Calculated properties

Crystal, Symmetry, Case, Theory, Remark, Result
bismuth indium telluride (BiIn3Te6), R3m, -, optB88-vdW, -, density of states within about 0.2 eV of the Fermi level 0.337 states/eV per atom
tin germanide (SnGe), Cmcm, on the lattice of AlGe, optB88-vdW, -, density of states within about 0.2 eV of the Fermi level 0.450 states/eV per atom; mean Fermi velocity 11.36 10⁵ m/s
Sr2OsRuFe2Si4, C222, -, DFT-r2SCAN, not the ground state, density of states within about 0.2 eV of the Fermi level 0.408 states/eV per atom; spin polarisation near the Fermi level -26.20 %; largest spin moment on one atom 2.344 μB
europium platinum tin silicide (EuPtSn2Si), I4mm, -, LDA+U, -, density of states within about 0.2 eV of the Fermi level 0.276 states/eV per atom; spin polarisation near the Fermi level 1.46 %; largest spin moment on one atom 6.744 μB
LaPdSn intermetallic, P63/mmc, -, PBEsol+SOC, -, density of states within about 0.2 eV of the Fermi level 0.623 states/eV per atom
Sr2PtZn, R3m, -, DFT-PBEsol, -, density of states within about 0.2 eV of the Fermi level 0.588 states/eV per atom; mean Fermi velocity 4.842 10⁵ m/s; shear modulus (Hill average) 10.54 GPa; Young's modulus (Hill average) 27.98 GPa; elastic constant C11 66.73 GPa; elastic constant C12 36.58 GPa
ZnCuY2As2O2, P-4m2, +2.4% biaxial strain in the (110) plane, r2SCAN+D3(BJ), -, "density of states within about 0.2 eV of the Fermi level 0.173 states/eV per atom; energy relative to the unstrained cell 9.196 meV/atom; mean in-plane stress, positive in tension 3.578 GPa"
Ni2CuSn intermetallic, I4/mmm, -, LDA (VWN), -, density of states within about 0.2 eV of the Fermi level 0.594 states/eV per atom; mean Fermi velocity 5.110 10⁵ m/s